DFT results

Within LAK on r2SCAN geometries, InGaZnO4 (R3m) with Ce on 11.1% of the In sites (1.4×10²¹ cm⁻³) (crystal with Ga and Zn in separate layers, periodic array of neutral dopants, at the undoped r2SCAN lattice, no spin-orbit coupling) (remark: the same calculation in HSE06 missed its lab check; dopant states pin the Fermi level, so the carrier count is an estimate) is found to have an ε$_{F}$ − ε$_{v}$ of 2.810 eV, a blue shift of the absorption edge of 0.832 eV, an optical effective mass of electrons m*$_{opt}$ of 0.356 m_e and an unscreened Drude plasma energy of 1.28 eV. Within r2SCAN meta-GGA, SnO2 (P42/mnm) with I on 2.08% of the O sites (1.1×10²¹ cm⁻³) (periodic array of neutral dopants, at the undoped r2SCAN lattice, site symmetry m, no spin-orbit coupling) (remark: the same calculation in HSE06 missed its lab check; another form is close in energy, and other methods may prefer it; the Fermi level is uncertain) is found to have an ε$_{F}$ − ε$_{v}$ of 3.259 eV and a blue shift of the absorption edge of 1.665 eV. BAs (F-43m) with Ge on 6.25% of the B sites (2.3×10²¹ cm⁻³) (periodic array of neutral dopants, at the undoped r2SCAN lattice, no spin-orbit coupling) was studied in HSE06 on r2SCAN geometries (remark: this method missed its lab check; the Fermi level is uncertain), where its ε$_{F}$ − ε$_{v}$ equals 2.073 eV. Within LAK on r2SCAN geometries, F-43m 3C-SiC with 1.56% S occupancy of the Si site (7.6×10²⁰ cm⁻³) (periodic array of neutral dopants, at the undoped r2SCAN lattice, site symmetry -43m, no spin-orbit coupling) (remark: the same calculation in HSE06 missed its lab check; another form is close in energy, and other methods may prefer it) is found to have an ε$_{F}$ − ε$_{v}$ of 2.582 eV, an optical effective mass of electrons m*$_{opt}$ of 0.406 m_e and an unscreened Drude plasma energy of 2.27 eV. In$_{2}$O$_{3}$:Mo (Ia-3, [Mo] = 4.8×10²⁰ cm⁻³, 1.56% of In sites) (periodic array of neutral dopants, site beside 6 O, at the undoped r2SCAN lattice, site symmetry -3, no spin-orbit coupling) was studied in TASK on r2SCAN geometries (remark: the same calculation in HSE06 missed its lab check; another form is close in energy, and other methods may prefer it; dopant states pin the Fermi level, so the carrier count is an estimate), where its ε$_{F}$ − ε$_{v}$ equals 2.907 eV and its blue shift of the absorption edge equals 0.240 eV. Within TASK on r2SCAN geometries, As-site-doped BAs (F-43m) with 5.7×10²⁰ S atoms per cm³ (1.56% of that sublattice) (periodic array of neutral dopants, at the undoped r2SCAN lattice, no spin-orbit coupling) (remark: the same calculation in HSE06 missed its lab check) is found to have an ε$_{F}$ − ε$_{v}$ of 1.725 eV, an optical effective mass of electrons m*$_{opt}$ of 0.330 m_e and an unscreened Drude plasma energy of 1.54 eV. ZnO (P63mc) with Br on 1.39% of the O sites (5.9×10²⁰ cm⁻³) (periodic array of neutral dopants, at the undoped r2SCAN lattice, no spin-orbit coupling) was studied in LAK on r2SCAN geometries (remark: the same calculation in HSE06 missed its lab check), where its ε$_{F}$ − ε$_{v}$ equals 2.312 eV, its blue shift of the absorption edge equals 0.937 eV, its optical effective mass of electrons m*$_{opt}$ equals 0.398 m_e and its unscreened Drude plasma energy equals 1.43 eV. hydrogen-doped c-SrTiO$_{3}$ (Pm-3m) (H on 4.17% of O sites, 2.1×10²¹ H atoms per cm³) (periodic array of neutral dopants, at the undoped r2SCAN lattice, no spin-orbit coupling) was studied in r2SCAN meta-GGA (remark: the same calculation in HSE06 missed its lab check), where its ε$_{F}$ − ε$_{v}$ equals 2.744 eV, its optical effective mass of electrons m*$_{opt}$ equals 0.974 m_e and its unscreened Drude plasma energy equals 1.72 eV. Within r2SCAN meta-GGA, AlAs (F-43m) with Si on 6.25% of the Al sites (1.4×10²¹ cm⁻³) (periodic array of neutral dopants, at the undoped r2SCAN lattice, no spin-orbit coupling) (remark: the same calculation in HSE06 missed its lab check; the Fermi level is uncertain) is found to have an ε$_{F}$ − ε$_{v}$ of 2.176 eV. Within TASK on r2SCAN geometries, MgZnO$_{2}$(Pmc21):Ga_Zn 6.25%, 1.3×10²¹ cm⁻³ (ordered alloy, periodic array of neutral dopants, at the undoped r2SCAN lattice, no spin-orbit coupling) (remark: the same calculation in HSE06 missed its lab check) is found to have an ε$_{F}$ − ε$_{v}$ of 4.654 eV, a blue shift of the absorption edge of 0.887 eV, an optical effective mass of electrons m*$_{opt}$ of 0.512 m_e and an unscreened Drude plasma energy of 1.89 eV. As-site-doped AlAs (F-43m) with 6.8×10²⁰ S atoms per cm³ (3.12% of that sublattice) (periodic array of neutral dopants, at the undoped r2SCAN lattice, no spin-orbit coupling) was studied in TASK on r2SCAN geometries (remark: the same calculation in HSE06 missed its lab check), where its ε$_{F}$ − ε$_{v}$ equals 2.771 eV, its optical effective mass of electrons m*$_{opt}$ equals 0.390 m_e and its unscreened Drude plasma energy equals 1.55 eV. Zn$_{2}$SnO$_{4}$ (P$_{4122}$) with Hf at 1.5×10²¹ cm⁻³ on 6.25% of Zn sites (periodic array of neutral dopants, site beside 6 O, at the undoped r2SCAN lattice, site symmetry 2, no spin-orbit coupling) was studied in TASK on r2SCAN geometries (remark: the same calculation in HSE06 missed its lab check; another form is close in energy, and other methods may prefer it), where its ε$_{F}$ − ε$_{v}$ equals 4.555 eV, its blue shift of the absorption edge equals 1.663 eV, its optical effective mass of electrons m*$_{opt}$ equals 0.662 m_e and its unscreened Drude plasma energy equals 2.54 eV. Within HSE06 on r2SCAN geometries, BP (F-43m) with a substitutional germanium concentration of 1.3×10²¹ cm⁻³ (3.12% of the boron sublattice) (periodic array of neutral dopants, at the undoped r2SCAN lattice, no spin-orbit coupling) (remark: this method missed its lab check) is found to have an ε$_{F}$ − ε$_{v}$ of 2.118 eV, an optical effective mass of electrons m*$_{opt}$ of 0.401 m_e and an unscreened Drude plasma energy of 2.15 eV. Within r2SCAN meta-GGA, hexagonal wurtzite CdSe (P6₃mc) containing 2.4×10²⁰ Br per cm³ on Se sites, 1.39% of them (periodic array of neutral dopants, at the undoped r2SCAN+rVV10 lattice, no spin-orbit coupling) (remark: the same calculation in HSE06 missed its lab check) is found to have an ε$_{F}$ − ε$_{v}$ of 1.921 eV, a blue shift of the absorption edge of 0.892 eV, an optical effective mass of electrons m*$_{opt}$ of 0.262 m_e and an unscreened Drude plasma energy of 1.13 eV. Within TASK on r2SCAN geometries, ZnO (space group P6_3mc) doped with 5.9×10²⁰ cm⁻³ of H replacing 1.39% of the O atoms (periodic array of neutral dopants, at the undoped r2SCAN lattice, no spin-orbit coupling) (remark: the same calculation in HSE06 missed its lab check) is found to have an ε$_{F}$ − ε$_{v}$ of 2.858 eV, a blue shift of the absorption edge of 0.885 eV, an optical effective mass of electrons m*$_{opt}$ of 0.431 m_e and an unscreened Drude plasma energy of 1.37 eV. Zn2SnO4 (P4122) with Cl on 6.25% of the O sites (3.1×10²¹ cm⁻³) (periodic array of neutral dopants, site beside 3 Zn and 1 Sn, at the undoped r2SCAN lattice, no spin-orbit coupling) was studied in LAK on r2SCAN geometries (remark: the same calculation in HSE06 missed its lab check), where its ε$_{F}$ − ε$_{v}$ equals 4.171 eV, its blue shift of the absorption edge equals 1.907 eV, its optical effective mass of electrons m*$_{opt}$ equals 0.609 m_e and its unscreened Drude plasma energy equals 2.64 eV.